First-principles data

PET-OMat-S (machine-learned potential) run on Pd6AlIn [Fm-3m, no. 225], superlattice with 1/1 periodicity finished: bulk modulus B = 144 GPa
EAM (force field) run on TaPdPtNi [P4/mmm, no. 123], superlattice with 2/2 periodicity (remark: doubtful: it relaxed to a cell whose proportions differ from the given one's by over 8%) finished: bulk modulus B = 209 GPa